Computed values

Compound  Symmetry  System  Theory  Remark  Result
MgZr3  Pmm2  -  HSE06  doubtful: the average over energy may be far from the value at the Fermi level itself, and can even change the other way  electronic density of states near the Fermi level (within about 0.2 eV) 0.749 states/eV per atom
Pt2CoAl  P4/mmm  -  HSE12  -  electronic density of states near the Fermi level (within about 0.2 eV) 0.277 states/eV per atom; spin polarisation of the electronic states near the Fermi level -43.26 %; modulus of rigidity (Hill average) 93.52 GPa; modulus of elasticity (Hill average) 243.5 GPa; second-order elastic constant C11 348.8 GPa; second-order elastic constant C12 98.46 GPa
WAl5  R32  -  SOGGA  -  electronic density of states near the Fermi level (within about 0.2 eV) 0.262 states/eV per atom
CaNiSiGe2  I4mm  -  MS2  -  electronic density of states near the Fermi level (within about 0.2 eV) 0.318 states/eV per atom
TaNb3Mo2C3  P3m1  -  OFR2  -  electronic density of states near the Fermi level (within about 0.2 eV) 0.399 states/eV per atom
MgCdAg2  Fm-3m  -  vdW-DF-cx  -  electronic density of states near the Fermi level (within about 0.2 eV) 0.260 states/eV per atom; average band velocity magnitude at EF 13.89 10⁵ m/s
Cu2Pt3  P-3m1  -  HSE06  -  electronic density of states near the Fermi level (within about 0.2 eV) 0.649 states/eV per atom
Zn4Al  Cmmm  on the lattice of Au4Al  GAM  -  electronic density of states near the Fermi level (within about 0.2 eV) 0.308 states/eV per atom
SrCaCd2  Fm-3m  in the unit cell of SrCaAg2  HSE06  -  electronic density of states near the Fermi level (within about 0.2 eV) 0.551 states/eV per atom; average band velocity magnitude at EF 7.956 10⁵ m/s
TaRuRhGa  F-43m  -  WC  -  electronic density of states near the Fermi level (within about 0.2 eV) 0.957 states/eV per atom; average band velocity magnitude at EF 2.411 10⁵ m/s
ZrTi2Ag  P4/mmm  -  r2SCAN+rVV10  -  electronic density of states near the Fermi level (within about 0.2 eV) 0.904 states/eV per atom; average band velocity magnitude at EF 2.319 10⁵ m/s; direction-averaged ωp 3.085 eV; Drude ħω_p (ab-plane component) 3.208 eV; bare c-axis plasma frequency ωp,c 2.825 eV; direction-averaged resistivity scaling figure of merit (ρ0λ) 15.96 10⁻¹⁶ Ω m²
InYO2  P63/mmc  in the unit cell of InBiO2  rev-vdW-DF2  -  electronic density of states near the Fermi level (within about 0.2 eV) 0.190 states/eV per atom
Co2PtNiAl2  P4mm  -  BEEF-vdW  -  electronic density of states near the Fermi level (within about 0.2 eV) 0.828 states/eV per atom; spin polarisation of the electronic states near the Fermi level -42.80 %; modulus of rigidity (Hill average) 84.22 GPa; modulus of elasticity (Hill average) 218.0 GPa; second-order elastic constant C11 257.7 GPa; second-order elastic constant C12 120.6 GPa
δ-tungsten mononitride  -  applied [0001]–[1-100] shear of +1.5%  HISS  -  electronic density of states near the Fermi level (within about 0.2 eV) 0.418 states/eV per atom; average band velocity magnitude at EF 8.546 10⁵ m/s; strain energy 1.033 meV/atom; σ_shear 2.164 GPa
RuCuSn  P4/nmm  -  GGA-PBEsol  -  electronic density of states near the Fermi level (within about 0.2 eV) 0.847 states/eV per atom; modulus of rigidity (Hill average) 47.52 GPa; modulus of elasticity (Hill average) 130.0 GPa; second-order elastic constant C11 184.9 GPa; second-order elastic constant C12 156.0 GPa; second-order elastic constant C13 140.8 GPa
BaPd2  P6/mmm  -  GGA-PBEsol  -  electronic density of states near the Fermi level (within about 0.2 eV) 0.210 states/eV per atom; average band velocity magnitude at EF 4.296 10⁵ m/s; modulus of rigidity (Hill average) 22.72 GPa; modulus of elasticity (Hill average) 60.91 GPa; second-order elastic constant C11 124.4 GPa; second-order elastic constant C12 78.14 GPa
CuZn2Si  Pmm2  in the unit cell of CuZn2Al  optB88-vdW  -  electronic density of states near the Fermi level (within about 0.2 eV) 0.352 states/eV per atom
Ca2HfTaN4  P2/m  -  WC  -  electronic density of states near the Fermi level (within about 0.2 eV) 0.189 states/eV per atom
FeGa2O4  P-3m1  -  LDA+U  -  electronic density of states near the Fermi level (within about 0.2 eV) 0.226 states/eV per atom; spin polarisation of the electronic states near the Fermi level -90.50 %; largest atomic spin magnetic moment 3.828 μ_B
Y2TiNbSi2  P-4m2  -  optB88-vdW  -  electronic density of states near the Fermi level (within about 0.2 eV) 0.929 states/eV per atom; largest atomic spin magnetic moment 0.000 μ_B
LaPtGe  P63/mmc  -  GGA-PBEsol  -  electronic density of states near the Fermi level (within about 0.2 eV) 0.961 states/eV per atom; direction-averaged ωp 4.247 eV; Drude ħω_p (ab-plane component) 4.414 eV; bare c-axis plasma frequency ωp,c 3.893 eV; direction-averaged resistivity scaling figure of merit (ρ0λ) 11.49 10⁻¹⁶ Ω m²; (ρλ)_ab 12.18 10⁻¹⁶ Ω m²
PtCoO2  R-3m  applied [0001]–[11-20] shear of +0.75%  r²SCAN  -  electronic density of states near the Fermi level (within about 0.2 eV) 0.118 states/eV per atom; direction-averaged ωp 4.815 eV; direction-averaged resistivity scaling figure of merit (ρ0λ) 22.33 10⁻¹⁶ Ω m²; strain energy 0.154 meV/atom; σ_shear 0.645 GPa
Cu2CdPbS2Se2  C2  in the unit cell of Cu2CdGeS2Se2  r2SCAN+rVV10+SOC  -  electronic density of states near the Fermi level (within about 0.2 eV) 0.086 states/eV per atom
Ti2Ag2Cu2InAl  P-4m2  -  r²SCAN  -  electronic density of states near the Fermi level (within about 0.2 eV) 0.485 states/eV per atom